DFT results

When tetragonal ScTaPd6 [P4/mmm, no. 123] is calculated with CHGNet 0.3.0 (machine-learned potential), the V/N is 15.9 Å³/atom.
We ran LDA on rhombohedral Al [R-3m, no. 166] and found that its DOS within ~0.4 eV of E_F is 0.240 states/eV per atom.